{"compound": "intermetallic Sr2Ag3Zn", "space_group": "Fmmm", "system": "hafnium-for-strontium substitution (next to 8 Ag and 4 Zn), 1 of 12 replaced", "method": "BEEF-vdW", "average DOS within approximately ±0.4 eV of the Fermi level [states/eV per atom]": 0.575}
{"compound": "FeCo2Ni2", "space_group": "I4mm", "method": "r2SCAN+rVV10", "average DOS within approximately ±0.4 eV of the Fermi level [states/eV per atom]": 0.840, "spin polarisation near the Fermi level [%]": -66.27, "largest local magnetic moment (spin contribution) [Bohr magnetons]": 2.906}
{"compound": "intermetallic ScAu2Zn", "space_group": "Fm-3m", "system": "yttrium-for-scandium substitution, 1 of 8 replaced", "method": "HSE06", "average DOS within approximately ±0.4 eV of the Fermi level [states/eV per atom]": 0.394}
{"compound": "Y2NiCuC", "space_group": "P4/mmm", "system": "neutral C-on-Ni antisite, 30-atom cell", "method": "AM05", "average DOS within approximately ±0.4 eV of the Fermi level [states/eV per atom]": 0.658}
{"compound": "Zr4CO", "space_group": "P2/m", "system": "neutral zirconium vacancy defect (next to 1 C and 2 O), supercell size: 24 atoms", "method": "r²SCAN", "average DOS within approximately ±0.4 eV of the Fermi level [states/eV per atom]": 0.686}
{"compound": "intermetallic Ca2PdAl3", "space_group": "P63/mmc", "system": "sodium-for-calcium substitution, 1 of 12 replaced", "method": "OFR2", "average DOS within approximately ±0.4 eV of the Fermi level [states/eV per atom]": 0.412}
{"compound": "Ti2Mo6CN3", "space_group": "C2", "system": "oxygen-for-nitrogen substitution (next to 6 Mo), 1 of 9 replaced", "method": "LDA", "average DOS within approximately ±0.4 eV of the Fermi level [states/eV per atom]": 0.493}
{"compound": "intermetallic Ta3Mo", "space_group": "Fm-3m", "system": "neutral molybdenum vacancy defect, supercell size: 32 atoms", "method": "LDA", "average DOS within approximately ±0.4 eV of the Fermi level [states/eV per atom]": 1.093}